{"formula": "NaBi4Cu3W8O32", "sg": "P-1", "xc": "HSE06", "calculated Eg^SOC [eV]": 1.98, "mass per unit volume [g/cc]": 7.80, "signed distance to the hull of all other phases (positive above) [meV/atom]": 23}
{"formula": "LuAg16Ga7B8Se32", "sg": "I-4", "xc": "HSE06", "calculated Eg^SOC [eV]": 1.88, "mass per unit volume [g/cc]": 5.80, "signed distance to the hull of all other phases (positive above) [meV/atom]": 39}
{"formula": "rhombohedral Sr24V15SbO64", "sg": "R3m, #160", "xc": "HSE06", "calculated Eg^SOC [eV]": 5.24}
{"formula": "InGa11Si36C36N12", "sg": "Cm", "xc": "HSE06", "calculated Eg^SOC [eV]": 3.57}
{"formula": "Lu15ScO16Se8", "sg": "Cm", "xc": "r2SCANh", "calculated Eg^SOC [eV]": 2.91, "mass per unit volume [g/cc]": 9.18, "signed distance to the hull of all other phases (positive above) [meV/atom]": 7}
{"formula": "Be8GeSi7As4P12", "sg": "P1", "xc": "HSE06", "calculated Eg^SOC [eV]": 1.61, "mass per unit volume [g/cc]": 3.05, "signed distance to the hull of all other phases (positive above) [meV/atom]": 11}
{"formula": "monoclinic MgZn31O16Se16", "sg": "C2, #5", "xc": "r2SCANh", "calculated Eg^SOC [eV]": 1.82, "mass per unit volume [g/cc]": 5.65, "signed distance to the hull of all other phases (positive above) [meV/atom]": 121}
{"formula": "Ga24Al7SbN32", "sg": "P1", "xc": "r2SCANh", "calculated Eg^SOC [eV]": 1.57, "mass per unit volume [g/cc]": 5.61, "signed distance to the hull of all other phases (positive above) [meV/atom]": 64}
{"formula": "rhombohedral KY18Cu5Si6S42", "sg": "R3, #146", "xc": "r2SCANh", "calculated Eg^SOC [eV]": 2.73, "mass per unit volume [g/cc]": 3.93, "signed distance to the hull of all other phases (positive above) [meV/atom]": 51}
{"formula": "cubic CdZn7Se8", "sg": "F-43m, #216", "xc": "HSE06", "calculated Eg^SOC [eV]": 2.01, "mass per unit volume [g/cc]": 5.23, "signed distance to the hull of all other phases (positive above) [meV/atom]": 11}
{"formula": "monoclinic Zr3TiGe4O12", "sg": "Pm, #6", "xc": "HSE06", "calculated Eg^SOC [eV]": 3.74}
{"formula": "monoclinic Ca7ZnZr12O32", "sg": "Cm, #8", "xc": "HSE06", "calculated Eg^SOC [eV]": 5.17}
{"formula": "monoclinic Cu16SnSi7Se16S8", "sg": "Pm, #6", "xc": "r2SCANh", "calculated Eg^SOC [eV]": 1.42, "mass per unit volume [g/cc]": 4.98, "signed distance to the hull of all other phases (positive above) [meV/atom]": 32}
{"formula": "triclinic Mg15SnGe8Si8N32", "sg": "P1, #1", "xc": "r2SCANh", "calculated Eg^SOC [eV]": 1.73, "mass per unit volume [g/cc]": 4.03, "signed distance to the hull of all other phases (positive above) [meV/atom]": 103}
{"formula": "tetragonal CdZn15Be16Se32", "sg": "I-4, #82", "xc": "B3LYP", "calculated Eg^SOC [eV]": 3.51, "mass per unit volume [g/cc]": 4.70, "signed distance to the hull of all other phases (positive above) [meV/atom]": 21}
{"formula": "cubic Ga8SbAs7", "sg": "F-43m, #216", "xc": "HSE06", "calculated Eg^SOC [eV]": 0.71, "mass per unit volume [g/cc]": 5.28, "signed distance to the hull of all other phases (positive above) [meV/atom]": 18}
{"formula": "triclinic Ba16GaAl31O64", "sg": "P1, #1", "xc": "HSE06", "calculated Eg^SOC [eV]": 5.74}
{"formula": "Cu24P7NSe16S16", "sg": "Cm", "xc": "HSEsol", "calculated Eg^SOC [eV]": 0.97, "mass per unit volume [g/cc]": 5.06, "signed distance to the hull of all other phases (positive above) [meV/atom]": 75}
{"formula": "Ba16SbP7O24N8", "sg": "Cm", "xc": "r2SCANh", "calculated Eg^SOC [eV]": 4.16, "mass per unit volume [g/cc]": 5.49, "signed distance to the hull of all other phases (positive above) [meV/atom]": 40}
{"formula": "monoclinic YIn8Ga16Al7O48", "sg": "C2, #5", "xc": "r2SCANh", "calculated Eg^SOC [eV]": 3.65, "mass per unit volume [g/cc]": 5.74, "signed distance to the hull of all other phases (positive above) [meV/atom]": 53}
{"formula": "monoclinic Ba16BiP7O24N8", "sg": "Cm, #8", "xc": "r2SCANh", "calculated Eg^SOC [eV]": 2.86, "mass per unit volume [g/cc]": 5.61, "signed distance to the hull of all other phases (positive above) [meV/atom]": 90}
{"formula": "tetragonal Ga16Ge7SiS8", "sg": "I-4, #82", "xc": "r2SCANh", "calculated Eg^SOC [eV]": 1.77, "mass per unit volume [g/cc]": 4.53, "signed distance to the hull of all other phases (positive above) [meV/atom]": 14}
{"formula": "Cu4CdZnSn2S8", "sg": "P-42m", "xc": "HSE06", "calculated Eg^SOC [eV]": 1.13}
{"formula": "tetragonal Hg4Cd6SnSe12", "sg": "P-42m, #111", "xc": "HSE06", "calculated Eg^SOC [eV]": 0.95}
{"formula": "triclinic SrMg7Cd8Te8Se8", "sg": "P1, #1", "xc": "HSEsol", "calculated Eg^SOC [eV]": 1.63, "mass per unit volume [g/cc]": 4.76, "signed distance to the hull of all other phases (positive above) [meV/atom]": 84}
{"formula": "Sc16Ge15SiO56", "sg": "R-3m", "xc": "HSE06", "calculated Eg^SOC [eV]": 5.57}
{"formula": "Cu16Mo7O32Te", "sg": "I222", "xc": "r2SCANh", "calculated Eg^SOC [eV]": 1.45, "mass per unit volume [g/cc]": 4.72, "signed distance to the hull of all other phases (positive above) [meV/atom]": 104}
{"formula": "monoclinic Al16As15PS48", "sg": "Cm, #8", "xc": "HSE06", "calculated Eg^SOC [eV]": 1.83}
{"formula": "monoclinic Sr12LaCu12Sc11Se36", "sg": "C2/m, #12", "xc": "HSE06", "calculated Eg^SOC [eV]": 1.51}
{"formula": "tetragonal Be36Ge(CN2)35N2", "sg": "I-42m, #121", "xc": "HSE06", "calculated Eg^SOC [eV]": 4.40}
{"formula": "Ag7CuCd4Si4S16", "sg": "I-4", "xc": "r2SCANh", "calculated Eg^SOC [eV]": 1.96, "mass per unit volume [g/cc]": 4.50, "signed distance to the hull of all other phases (positive above) [meV/atom]": 17}
{"formula": "rhombohedral Sc24In7SbS48", "sg": "R3, #146", "xc": "r2SCANh", "calculated Eg^SOC [eV]": 1.84, "mass per unit volume [g/cc]": 3.43, "signed distance to the hull of all other phases (positive above) [meV/atom]": 48}